DFT results

YCd2SbO6 in R3
functional: MACE-MPA-0 (machine-learned potential)
single-crystal elastic constant C44: 62.08 GPa
Poisson's ratio (Voigt–Reuss–Hill average): 0.315
longitudinal sound velocity v_l (polycrystalline): 5.806 km s⁻¹
shear sound speed (polycrystalline): 3.019 km s⁻¹
Debye temperature from elastic constants: 421.0 K

BaBi2O6 in P-31m
functional: PET-OMat-S (machine-learned potential)
single-crystal elastic constant C44: 24.85 GPa
Γ-point frequency of the computational cell's topmost phonon branch: 536.0 cm^-1
Poisson's ratio (Voigt–Reuss–Hill average): 0.315
longitudinal sound velocity v_l (polycrystalline): 3.950 km s⁻¹
shear sound speed (polycrystalline): 2.054 km s⁻¹
Debye temperature from elastic constants: 259.5 K

Co-Pt-Cu-Al compound Co2Pt2CuAl in P4mm
functional: MACE-MPA-0 (machine-learned potential)
single-crystal elastic constant C44: 113.2 GPa
Poisson's ratio (Voigt–Reuss–Hill average): 0.323
longitudinal sound velocity v_l (polycrystalline): 4.835 km s⁻¹
shear sound speed (polycrystalline): 2.473 km s⁻¹
Debye temperature from elastic constants: 350.0 K

ScYN2 (scandium yttrium nitride) in P4mm
functional: PBEsol
single-crystal elastic constant C44: 138.1 GPa
Poisson's ratio (Voigt–Reuss–Hill average): 0.199
longitudinal sound velocity v_l (polycrystalline): 8.383 km s⁻¹
shear sound speed (polycrystalline): 5.142 km s⁻¹
Debye temperature from elastic constants: 721.6 K

CsMgN3O6 in R3
functional: MACE-MPA-0 (machine-learned potential)
single-crystal elastic constant C44: 9.55 GPa
Poisson's ratio (Voigt–Reuss–Hill average): 0.312
longitudinal sound velocity v_l (polycrystalline): 4.098 km s⁻¹
shear sound speed (polycrystalline): 2.142 km s⁻¹
Debye temperature from elastic constants: 287.1 K

Ga3Al2N3As2 in R3m
functional: PET-OMAD-S (machine-learned potential)
single-crystal elastic constant C44: 46.95 GPa
Poisson's ratio (Voigt–Reuss–Hill average): 0.322
Vickers hardness predicted by an empirical model: 6.644 GPa
longitudinal sound velocity v_l (polycrystalline): 5.773 km s⁻¹
shear sound speed (polycrystalline): 2.961 km s⁻¹
Debye temperature from elastic constants: 399.9 K

Ti-Pt-Au compound TiPtAu in P4/nmm
functional: MACE-MPA-0 (machine-learned potential)
single-crystal elastic constant C44: 77.00 GPa
Poisson's ratio (Voigt–Reuss–Hill average): 0.340

ZrV2B2 (zirconium vanadium boride) in I4/mmm
functional: SevenNet-0 (machine-learned potential)
single-crystal elastic constant C44: 71.59 GPa
Poisson's ratio (Voigt–Reuss–Hill average): 0.389